First-principles data

HSE06 hybrid DFT predicts that NiCoZr₂Si₂ (C2/m, no. 12) ([100] axis strained uniaxially by -1.5%) has a volume per atom of 14 Å³ per atom.